Formula, Symmetry, Case, Functional, Lowest optical phonon at the zone centre (negative if imaginary) [cm⁻¹]
Sc4AlC2Pb, P-6m2, -, GGA-PBEsol, 56.45
La2CoN3, Immm, -, HSE06, 116.8
C12H4I4O2S4, P-1, -, r2SCAN+rVV10, 36.31
La6In2AlGe, F222, -, SevenNet-0 (machine-learned potential), -31.94
La6BiSe8, Fm-3m, -, HSE06, 51.21
Sc2PtPdGa2, P-6m2, -, GGA-PBEsol, 63.31
Ir2PtPd, P4/mmm, -, HSE06, 96.44
C3H5Br5NNb, Pna21, on the lattice of C3H5Cl5NNb, PET-MAD-S 1.6+D3(BJ) (machine-learned potential), 13.25